DFT results

## zinc blende InP (space group F-43m), Cd substituting for In (Cd_In), charge -1, atom: P with 3 In at 2.53 Å and 1 Cd at 2.55 Å, 2.5 Å from the defect
r2SCAN results
ground-state partial charge on phosphorus from Bader analysis: -0.81 e
Δq_Bader(P) relative to the pristine bulk: 0.01 e

## zinc blende GaP (space group F-43m), Ga monovacancy complexed with Cd substituting for Ga (V_Ga–Cd_Ga), charge -2
r2SCAN results
q_Bader(P) for one atom 1.5 Å from the defect center: -0.50 e
average partial charge from Bader analysis of 2 phosphorus atoms 2.8 Å away from the defect center: -0.72 e
average partial charge from Bader analysis of 2 phosphorus atoms 3.2 Å away from the defect center: -0.81 e
average partial charge from Bader analysis of 2 gallium atoms 3.3 Å away from the defect center: 0.76 e
average partial charge from Bader analysis of 2 gallium atoms 3.4 Å away from the defect center: 0.78 e
q_Bader(P) for one atom 3.4 Å from the defect center: -0.52 e